Calculated properties

Task: estimate the r2SCAN with independent particles and G0W0's gap, at 589 nm result for F2 In3 O3 in C2/m (gap: G0W0, wavelength: 589, thickness: 500).
Answer: refractive index at 589 nm (for photon energies below the direct gap) 1.78 and refractive-index anisotropy Δn at 589 nm (when below the direct energy gap) 0.035

Task: estimate the r2SCAN+rVV10 with independent particles and HSE06's gap, at 589 nm result for O4 Se1 Te1 in Cc (gap: HSE06, wavelength: 589, thickness: 500).
Answer: refractive index at 589 nm (for photon energies below the direct gap) 2.17 and refractive-index anisotropy Δn at 589 nm (when below the direct energy gap) 0.294

Task: estimate the r2SCAN with independent particles and HSE06's gap, at 589 nm result for ordered SrZr$_{0.5}$Ti$_{0.5}$B$_2$O$_6$ in P$\bar{1}$ (gap: HSE06, wavelength: 589, thickness: 500).
Answer: refractive index at 589 nm (for photon energies below the direct gap) 1.84 and refractive-index anisotropy Δn at 589 nm (when below the direct energy gap) 0.100

Task: estimate the an independent-particle absorption spectrum (r2SCAN, shifted to HSE06's gap) result for Cd2 Hf1 O4 in Pnma.
Answer: refractive index at 589 nm (for photon energies below the direct gap) 2.15, calculated absorption onset relative to the band gap 0.83 eV, birefringence at a wavelength of 589 nm 0.076 and real part of the complex refractive index at 589 nm 2.15

Q: What does r2SCAN+rVV10 with independent particles and HSE06's gap, at 589 nm give for N5 Na1 in C2/c (gap: HSE06, wavelength: 589, thickness: 500)?
A: The refractive index at 589 nm (for photon energies below the direct gap) is 1.57 and the refractive-index anisotropy Δn at 589 nm (when below the direct energy gap) is 0.285.